First-principles data

Calculations on the reaction Ru(dmpd)2 → C14H21Ru* + H* (by C-H scission; Ru(dmpd)2 = bis(2,4-dimethylpentadienyl)ruthenium) at a full inhibitor layer of (dimethylamino)trimethylsilane (bound by SiMe3(NMe2) → SiC5H14N* + ½ H2; 1.9 per nm²) on clean Ru(0001) (1.57 nm² cell) with optB88-vdW//r2SCAN+rVV10 (remark: not checked against measurements; an unconfirmed saddle; the inhibitors move aside, over an unknown barrier) yield an apparent barrier (transition state vs. separated reactants) of 0.85 eV, a transition-state energy relative to the adsorbed state of 1.48 eV and a transition-state destabilization by the inhibitor (positive if raised), inhibited minus uninhibited surface at their respective best sites of 3.45 eV. Calculations on IrF6* on Ir(211) with r2SCAN+rVV10//rev-vdW-DF2 (remark: the same calculation in rev-vdW-DF2 missed its lab check on binding energies; some starts fell apart, so it may be short-lived) yield a Gibbs free energy change on adsorption (harmonic) at 200 °C and 10 Pa of -2.22 eV, a Gibbs free energy change on adsorption (harmonic) at 300 °C and 10 Pa of -1.97 eV and a Gibbs free energy change on adsorption (harmonic) at 400 °C and 10 Pa of -1.72 eV.